crystal, case, method, remark, "lowest unoccupied level of the slab (after the step, with any gaseous product gone, relative to vacuum) [eV]"
(111)-oriented silicon in which every top surface atom carries one H atom, "etch step (*Si)GeH2(OH) + H2O(g) → *SiH + GeH2(OH)2(g) (H2O breaking the last Ge-Si back bond), simulation cell of 1.15 nm²", HSE06-D3(BJ)//r2SCAN+rVV10, "its k-points omit Γ, so the gap may be too wide; the reference surface relaxed to a lower form", -3.42